We ran HSE06 + SOC on the junction between Si0.375Ge0.53125Sn0.09375 and Si grown on Si0.75Ge0.25(001) and found that its conduction band offset (second layer relative to the first layer) is -0.318 eV, its valence band offset (first layer relative to the second layer) is 0.785 eV, its calculated energy gap of the first layer is 0.495 eV and its calculated energy gap of the second layer is 0.961 eV.

We ran r2SCAN+rVV10 on hexagonal MgTe (10-10) with a cubic Ar (100) overlayer and found that its interface separation energy is 0.0769 J/m², its shortest interatomic distance across the interface is 3.32 Å and its interface dipole potential is -0.327 eV.

When hexagonal Ru (10-10)/monoclinic AlGa3N4 (010) [wurtzite (11-20)] is calculated with r2SCAN+rVV10 with HSE06 band edges (remark: this method failed a lab check: a barrier's change between two metals on one substrate), the n-type barrier height is 1.73 eV and the p-type barrier height is 2.01 eV.

We ran r2SCAN+rVV10 with HSE06 band edges on P-3m1 MgBr2(0001) on R-3m MgAl2Se4(0001), fit 2 and found that its valence band offset (film relative to the substrate) is -2.54 eV and its conduction band offset (film relative to the substrate) is 0.958 eV.

When hexagonal SrAg5 (11-21) with an orthorhombic Mo2C (010) overlayer is calculated with r2SCAN+rVV10, the interface separation energy is 2.55 J/m² and the shortest interatomic distance across the interface is 2.31 Å.

When Ag on amorphous HfO2 is calculated with DFT-r2SCAN (remark: a learned potential made the glass; this method failed a lab check: effective work function on HfO₂), the eWF is 4.00 eV.

When the Ti0.9Y0.1O1.95/4H-SiC heterojunction is calculated with r2SCAN with hybrid band edges (remark: a learned potential made the glass), the hole injection barrier is 1.99 eV.

When orthorhombic Si2N2O (010) with a cubic TaN (100) overlayer is calculated with r2SCAN+rVV10 (remark: this method failed a lab check: work of separation), the interface separation energy is 2.35 J/m².

When cubic NdCd (110)/orthorhombic AlGaN2 (100) [wurtzite (11-20)] is calculated with r2SCAN+rVV10 with HSE06 band edges (remark: this method failed a lab check: a barrier's change between two metals on one substrate; 4f levels left out), the n-type barrier height is 2.01 eV and the p-type barrier height is 2.38 eV.

When cubic La (100)/cubic LiCl (100) is calculated with r2SCAN+rVV10 with HSE06 band edges (remark: this method failed a lab check: a barrier's change between two metals on one substrate), the n-type barrier height is 2.43 eV and the p-type barrier height is 5.46 eV.

We ran r2SCAN+rVV10 on the VS2/monolayer WS2 contact and found that its rigid work of separation is 0.317 J/m², its height of the monolayer above the substrate surface is 3.30 Å, its WF of the contact is 5.63 eV and its vacuum-level shift ΔE_vac upon sheet adsorption is -0.197 eV.

We ran r2SCAN+rVV10 on cubic SrTiO3 (110) with a cubic SrTl (110) overlayer (remark: this method failed a lab check: work of separation) and found that its interface separation energy is 1.67 J/m².